formula & symmetry & case & method & density of electronic states g(E) within roughly 0.4 eV on either side of the Fermi level [states/eV per atom] \\
\hline
ZrTi2FeNi2 & P21/m & +2% isotropic strain within the (001) plane & PBE & 0.777 \\